DFT results

crystal	space group	theory	result
rhombohedral CaSnO₃	R-3c	r2SCAN meta-GGA	heat of formation -2.46 eV atom⁻¹
SrMgIrZn2	P4/mmm	r2SCAN meta-GGA	volume per atom 23.2 Å³/atom